Calculated properties

According to r²SCAN, a (101) slab of tetragonal W5Mn4Ru (P4/mmm, tetragonal) has a surface energy of 2.7 J/m².

According to r²SCAN, a (312) slab of cubic WSi (P213, cubic) has a surface energy of 2.6 J/m².

At the r²SCAN level, a (110) slab of L12 Fe3Ge shows a surface energy of 2.1 J/m².

At the r²SCAN level, the (001) surface of Y2Ir2Ge (Immm) shows a surface energy of 1.2 J/m².

At the r²SCAN level, a (121) slab of orthorhombic NdCo2Ga5 (Immm, orthorhombic) (nonmagnetic calculation) shows a surface energy of 1.4 J/m².

At the r²SCAN level, a (110) slab of monoclinic Sr2Mg3H10 (C2/m, monoclinic) shows a surface energy of 0.6 J/m².

According to r2SCAN+rVV10, a (111) slab of orthorhombic Sr2PbO4 (strontium orthoplumbate) (Pbam, orthorhombic) has a surface energy of 1.0 J/m².

According to r²SCAN, a (211) slab of cubic HfMnFe4 (F-43m, cubic) has a surface energy of 2.4 J/m².

According to r²SCAN, a (010) slab of orthorhombic NdTa2O6F (Imma, orthorhombic) has a surface energy of 1.1 J/m².

At the r2SCAN+rVV10 level, a (010) slab of orthorhombic CdInSbTe (Pmn21, orthorhombic) shows a surface energy of 0.4 J/m².

According to r²SCAN, a (312) slab of cubic Ta6AlSb (Pm-3, cubic) has a surface energy of 2.2 J/m².

According to r2SCAN+U, a (10-1) slab of double perovskite NiMnIn2O6 has a surface energy of 1.6 J/m².

At the r²SCAN level, a (11-23) slab of rhombohedral Rh2Pb3 (R-3c, rhombohedral) shows a surface energy of 0.6 J/m².

At the r²SCAN level, the (010) surface of ZnBe2Te3 (Imm2) shows a surface energy of 0.4 J/m².

According to r²SCAN, a (100) slab of cubic antiperovskite K3OBr has a surface energy of 0.2 J/m².

At the r²SCAN level, a (101) slab of tetragonal Ag2CdGeTe4 (I-4, tetragonal) shows a surface energy of 0.3 J/m².